DFT results

GGA-PBEsol predicts that PbK2GeBr6 in R3 (at p = 3 GPa) has a V/N of 30 Å³ per atom.
r2SCAN+rVV10 predicts that Rb2TiBr4Cl2 in I4/mmm has a V/N of 30 Å³ per atom.
GGA-PBEsol predicts that Al2AsSb in Pmn2_1 (at p = 6 GPa) has a V/N of 24 Å³ per atom.
HSE06 hybrid DFT predicts that AlMg4 in I4/m has a V/N of 21 Å³ per atom.